Computed values

r2SCAN predicts that Zn7Ag (P-6m2) has a near-Fermi-level density of states (DOS, window half-width ≈ 0.4 eV) of 0.181 states/eV per atom. r2SCAN gives silver incorporated on the gold sublattice (Ag_Au) in Li₂AuGe (No. 216) (site fraction 1/8) a near-Fermi-level density of states (DOS, window half-width ≈ 0.4 eV) of 0.240 states/eV per atom. PBE gives a neutral zirconium vacancy (V_Zr) in ZrTaC₂ (No. 123) (32-atom supercell) a near-Fermi-level density of states (DOS, window half-width ≈ 0.4 eV) of 0.269 states/eV per atom. PBEsol gives Ba₃N (No. 162) a near-Fermi-level density of states (DOS, window half-width ≈ 0.4 eV) of 0.857 states/eV per atom. PBEsol predicts that scandium incorporated on the titanium sublattice (Sc_Ti) in TiTaC (No. 74) (site fraction 1/8) has a near-Fermi-level density of states (DOS, window half-width ≈ 0.4 eV) of 0.634 states/eV per atom. r2SCAN predicts that C substituting for N in RbWN2F (P4/mmm) (25% C) has a near-Fermi-level density of states (DOS, window half-width ≈ 0.4 eV) of 0.294 states/eV per atom. PBE+D3(BJ) gives Cu₁₅Al₄ (No. 123) a near-Fermi-level density of states (DOS, window half-width ≈ 0.4 eV) of 0.300 states/eV per atom. optB88-vdW predicts that a neutral palladium antisite on the selenium site (Pd_Se) (next to 2 Pd and 1 Pt) in PtPdSe₄ (No. 10) (24-atom supercell) has a near-Fermi-level density of states (DOS, window half-width ≈ 0.4 eV) of 0.358 states/eV per atom. PBE predicts that gold incorporated on the nickel sublattice (Au_Ni) in hexagonal MnNiGe (8.33% Au-doped) has a near-Fermi-level density of states (DOS, window half-width ≈ 0.4 eV) of 0.675 states/eV per atom, a spin polarisation near the Fermi level of -16.55 %, a net μ_spin per cell of 35.61 μB and a maximum site-projected spin moment of 2.925 μB. PBE gives a neutral calcium antisite on the strontium site (Ca_Sr) in SrCaCu₂O₄ (No. 123) (32-atom supercell) a near-Fermi-level density of states (DOS, window half-width ≈ 0.4 eV) of 0.192 states/eV per atom. PBE gives Co₃NiSi₈ (No. 47) a near-Fermi-level density of states (DOS, window half-width ≈ 0.4 eV) of 0.270 states/eV per atom. PBE predicts that tungsten incorporated on the molybdenum sublattice (W_Mo) (site 1 of 2) in TaMo₃N₄ (No. 12) (8.33% W-doped) has a near-Fermi-level density of states (DOS, window half-width ≈ 0.4 eV) of 0.427 states/eV per atom. r2SCAN gives a neutral palladium antisite on the selenium site (Pd_Se) in orthorhombic palladium diselenide (24-atom supercell) (remark: doubtful: the average over energy may be far from the value at the Fermi level itself, and can even change the other way) a near-Fermi-level density of states (DOS, window half-width ≈ 0.4 eV) of 0.596 states/eV per atom. r²SCAN+D3(BJ) gives gallium incorporated on the tin sublattice (Ga_Sn) in tin carbide (No. 225) (site fraction 1/16) (remark: doubtful) a near-Fermi-level density of states (DOS, window half-width ≈ 0.4 eV) of 0.339 states/eV per atom. PBEsol gives a neutral Al-on-Ru antisite in B2 RuAl (Pm-3m) (32-atom cell) a near-Fermi-level density of states (DOS, window half-width ≈ 0.4 eV) of 0.642 states/eV per atom. r2SCAN gives TiWCN (No. 156) a near-Fermi-level density of states (DOS, window half-width ≈ 0.4 eV) of 0.164 states/eV per atom, a spin polarisation near the Fermi level of -10.34 % and a maximum site-projected spin moment of 0.689 μB. r2SCAN predicts that CdZn₅ (No. 187) has a near-Fermi-level density of states (DOS, window half-width ≈ 0.4 eV) of 0.252 states/eV per atom. PBEsol gives Na₉CdAg₁₇ (No. 189) a near-Fermi-level density of states (DOS, window half-width ≈ 0.4 eV) of 0.266 states/eV per atom. BLYP gives a neutral native tungsten interstitial (Wᵢ) in NbWTe₄ (No. 187) (24-atom supercell) (remark: doubtful: the average over energy may be far from the value at the Fermi level itself, and can even change the other way) a near-Fermi-level density of states (DOS, window half-width ≈ 0.4 eV) of 0.532 states/eV per atom. PBE+D3 predicts that CaHgAs (No. 189) has a near-Fermi-level density of states (DOS, window half-width ≈ 0.4 eV) of 0.394 states/eV per atom. r2SCAN predicts that Ru2WN3 (P3m1) has a near-Fermi-level density of states (DOS, window half-width ≈ 0.4 eV) of 0.568 states/eV per atom. WC gives Ti₃VCo₈Sn₄ (No. 221) a near-Fermi-level density of states (DOS, window half-width ≈ 0.4 eV) of 0.732 states/eV per atom, a spin polarisation near the Fermi level of -1.02 % and a maximum site-projected spin moment of 1.005 μB. WC predicts that L12 PdCu₃ (No. 221) has a near-Fermi-level density of states (DOS, window half-width ≈ 0.4 eV) of 0.376 states/eV per atom. PBEsol predicts that gold incorporated on the palladium sublattice (Au_Pd) in Co₂Pd (No. 187) (12.5% Au-doped) has a near-Fermi-level density of states (DOS, window half-width ≈ 0.4 eV) of 1.050 states/eV per atom, a spin polarisation near the Fermi level of -67.82 %, a net μ_spin per cell of 29.98 μB and a maximum site-projected spin moment of 1.878 μB. PBE predicts that Ba₄Ru₂TaNbO₁₂ (No. 139) has a near-Fermi-level density of states (DOS, window half-width ≈ 0.4 eV) of 0.296 states/eV per atom, a spin polarisation near the Fermi level of -24.29 % and a maximum site-projected spin moment of 0.771 μB. LDA predicts that ScAuSi (P-6m2) (remark: doubtful: the average over energy may be far from the value at the Fermi level itself, and can even change the other way) has a near-Fermi-level density of states (DOS, window half-width ≈ 0.4 eV) of 0.457 states/eV per atom. r2SCAN gives Ge₅SnSiC₅ (No. 6) a near-Fermi-level density of states (DOS, window half-width ≈ 0.4 eV) of 0.122 states/eV per atom. vdW-DF-C09 gives a neutral W-on-Te antisite (site 6 of 8) in WMoTe4 (Pm) (24-atom cell) a near-Fermi-level density of states (DOS, window half-width ≈ 0.4 eV) of 0.366 states/eV per atom. PBEsol predicts that bismuth incorporated on the vanadium sublattice (Bi_V) in a sheet of vanadium disulfide (site fraction 1/12) has a near-Fermi-level density of states (DOS, window half-width ≈ 0.4 eV) of 0.559 states/eV per atom. PBEsol predicts that a neutral Ti vacancy in TiNbCo4 (F-43m) (24-atom cell) has a near-Fermi-level density of states (DOS, window half-width ≈ 0.4 eV) of 1.411 states/eV per atom and a spin polarisation near the Fermi level of -6.44 %. r2SCAN predicts that Hf₅N₅SO (No. 8) has a near-Fermi-level density of states (DOS, window half-width ≈ 0.4 eV) of 0.100 states/eV per atom and a Hf₅N₅O₂–Hf₅N₅S₂ mixing energy (C2/m endmembers as reference) of 46.11 meV per atom. PBEsol gives a neutral Ta interstitial in Ta (Im-3m) (32-atom cell) a near-Fermi-level density of states (DOS, window half-width ≈ 0.4 eV) of 1.025 states/eV per atom.